* surface reaction CHCHNH_ads → CHCHN_ads + H_ads on NiAl(110), Al/Ni termination: harmonic transition-state theory on r²SCAN+rVV10//rev-vdW-DF2 (remark: the same calculation in rev-vdW-DF2 missed its lab check on barriers) log10 of the forward rate constant in s⁻¹ at 200 °C 0.9, log10 of the forward rate constant in s⁻¹ at 300 °C 3.0, log10 of the forward rate constant in s⁻¹ at 400 °C 4.5, log10 of the reverse rate coefficient in s⁻¹ per surface site at 300 °C, for unit coverages of the reacting species 2.4